HfTi₃O₈ [Cm] | WC | theoretical smallest direct gap: 2.981 eV
CsTlIBr [P4/mmm] | HSE06 | theoretical band gap: 3.4 eV